Calculated properties

Formula, Space group, System, Functional, Surface energy [J/m2]
HfO2, Pca21, "(100) surface, 5.2 Å film", PBEsol, 1.38